## BiSb (R3m), (11-20) surface, 9.0 Å film
LAK results
ionization potential: 4.4 eV

## MgZnO2 (11-20) (R3m, #160), slab thickness = 6.5 Å
PBEsol results
ionization potential: 5.6 eV

## Al2NP (11-20) (P3m1, #156), slab thickness = 7.0 Å
HSE06 results
ionization potential: 5.8 eV

## InBP2 (11-20) (R3m, #160), slab thickness = 5.5 Å
revPBE+D3(BJ) results
ionization potential: 4.1 eV

## cubic tripotassium antimonide (110) (Fm-3m, #225), slab thickness = 8.9 Å
PBE results
ionization potential: 2.8 eV
measured: K3Sb (phase not stated): ionisation energy = 2.6 eV (film, photoelectric threshold energy, photoemission threshold)

## GeSiN2O (001) (P21, #4), slab thickness = 4.8 Å
revPBE results
ionization potential: 6.2 eV

## phenacite-type trigermanium tetranitride (0001), slab thickness = 4.6 Å
PBEsol results
ionization potential: 6.1 eV

## In2Ga3As5 (100) (I-4m2, #119), slab thickness = 6.2 Å
PBEsol results
ionization potential: 4.8 eV

## InGaPSb (11-20) (R3m, #160), slab thickness = 8.6 Å
PBE results
ionization potential: 4.8 eV

## 15R-zinc(II) sulfide (11-20), slab thickness = 5.7 Å
PBEsol results
ionization potential: 6.1 eV
measured: ZnS (phase not stated): ionisation energy = 7.5 eV (photothreshold)

## Ga5AsSb4 (100) (I-4m2, #119), slab thickness = 4.3 Å
revPBE results
ionization potential: 4.6 eV

## hexagonal diamond elemental silicon (11-20), H-terminated 7.7 Å slab
PBEsol results
ionization potential: 4.9 eV

## Ca2NI (11-20) (R-3m, #166), slab thickness = 7.5 Å
RPBE results
ionization potential: 3.3 eV

## W2S3Se (Pmn21, #31), freestanding sheet, 2 layers thick
LDA results
remark: doubtful
ionization potential: 5.1 eV

## SnSi3 (11-20) (R3m, #160), H-terminated 6.1 Å slab
HSE06@PBE results
ionization potential: 5.2 eV

## TiPBr (P3m1, #156), freestanding sheet, number of layers: 1
r2SCAN+D3(BJ) results
remark: doubtful
ionization potential: 5.7 eV

## InGaN2 (010) (Pmc21, #26), slab thickness = 17.5 Å
PBE results
ionization potential: 4.9 eV

## antimony(III) sulfide (Sb2S3) (R-3m, #166), freestanding sheet, 2 layers thick
rev-vdW-DF2 results
ionization potential: 5.9 eV

## ScAlN2 (10-10) (R-3m, #166), slab thickness = 4.3 Å
LDA results
ionization potential: 3.7 eV

## PbHCl (11-20) (P63/mmc, #194), slab thickness = 5.9 Å
PBE results
ionization potential: 4.1 eV

## HfTiS4 (Pc), (010) surface, 12.4 Å film
PBE results
ionization potential: 6.2 eV

## InGa2AlP4 (010) (Cm, #8), slab thickness = 7.8 Å
PBEsol results
ionization potential: 5.5 eV

## 3R-gallium monoselenide, freestanding sheet, 2 layers thick
PBE+D3 results
ionization potential: 5.4 eV
measured: GaSe (phase not stated): ionisation energy = 5.4 eV

## Pt3SSe5 (Cm, #8), freestanding sheet, 2 layers thick
PBE+D3(BJ) results
remark: doubtful
ionization potential: 4.8 eV

## B1 strontium monosulfide (001), slab thickness = 12.0 Å
r2SCAN results
ionization potential: 4.7 eV

## Ga5P3As2 (11-20) (R3m, #160), slab thickness = 7.9 Å
HSE03 results
ionization potential: 5.5 eV

## SiGe (Pmma), (100) surface, 15.8 Å film, hydrogen-capped
PBE results
ionization potential: 4.5 eV

## ScInO3 (100) (C2/m, #12), slab thickness = 5.8 Å
PBE results
ionization potential: 6.5 eV

## MgPbO2 (P4mm), sheet, 4 layers
HSE06@PBE results
remark: doubtful
ionization potential: 5.2 eV

## AlNbO4 (P21), (100) surface, 4.9 Å film
r2SCAN results
ionization potential: 7.9 eV

## K2ClBr (110) (P4/mmm, #123), slab thickness = 13.1 Å
PBE results
ionization potential: 6.1 eV

## BeZnO2 (110) (I-42d, #122), slab thickness = 7.6 Å
PBE results
ionization potential: 6.2 eV